Simulation summary

1. Be4WN4 (P3m1): DFT (r2SCAN) formation energy -1.05 eV per atom
2. ordered V2W2.5Mo1.5O17 (P1): r²SCAN+rVV10 formation energy -2.28 eV per atom
3. B2SO6 (Ibam): r²SCAN+rVV10 formation energy -1.97 eV per atom
4. molybdenum trisulphide (P2_1/m): rev-vdW-DF2 formation energy -0.41 eV per atom; vs observed: MoS3 (phase not stated): formation enthalpy = -257.3 kJ/mol (298 K)
5. coesite (silicon dioxide) (C2/c): DFT (r2SCAN) formation energy -3.01 eV per atom; vs observed: formation enthalpy = -907.6 kJ/mol (coesite, 298 K)
6. Pd13Be11Al2 (Cmmm): DFT (r2SCAN) formation energy -0.61 eV per atom
7. Sr2InMoO5N (Cmc2_1): DFT (r2SCAN) formation energy -2.19 eV per atom
8. MnZr(BO3)2 (R-3): r²SCAN+U formation energy -2.92 eV per atom